We ran DFT (PBE) on Ni6GeSi in P4/mmm and found that its lattice constant a is 3.543 Å and its lattice constant c is 7.087 Å.